Within PBEsol, NbCrN [P4/nmm] is found to have a D(E) averaged from about 0.4 eV below to about 0.4 eV above E_F of 0.410 states/eV per atom.
Within rev-vdW-DF2, Bi at the Te position in WHfS₂Te₂ [No. 187] (1 out of 8) is found to have a D(E) averaged from about 0.4 eV below to about 0.4 eV above E_F of 0.382 states/eV per atom.
Ti at the Mo position in MoRu₂Co [No. 123] (25% Ti substitution) was studied in PW91, where its D(E) averaged from about 0.4 eV below to about 0.4 eV above E_F equals 0.989 states/eV per atom.
Within r2SCAN, Sc at the vanadium position in VSiC₂ [No. 160] (1 out of 7) is found to have a D(E) averaged from about 0.4 eV below to about 0.4 eV above E_F of 0.371 states/eV per atom.